Simulation summary

Sn$_{2}$TiMnY (I-4m2, #119); MACE-MPA-0 (machine-learned potential); volume 22 Å³/atom
W2FeB2 (P4/mbm), +1.5% uniaxial strain along [001], other dimensions held; PBEsol+SOC; density of states within about 0.2 eV of the Fermi level 0.516 states/eV per atom; largest spin moment on one atom 1.527 μB; largest orbital moment on one atom, in size 0.107 μB